Simulation summary

B on Si's site next to interstitial Mn in diamond cubic Si in Fd-3m (charge +1, spin 5/2, about C3v symmetry, nucleus: Mn with 1 B at 2.21 Å and 9 Si at 2.48 to 2.82 Å, part of the defect and with the most spin) was studied in PBEsol on HSE06 geometries (remark: not checked against measurements), where its ⁵⁵Mn quadrupole coupling constant C_Q equals -14.0 MHz.
Within PBEsol on HSE06 geometries, substitutional manganese on the silicon site in beta-Si₃N₄ in No. 176 (charge -2, spin 5/2, about Cs symmetry, nucleus: Mn with 4 N at 1.97 to 1.99 Å, part of the defect and with the most spin) (remark: not checked against measurements) is found to have a ⁵⁵Mn quadrupole coupling constant C_Q of 13.5 MHz.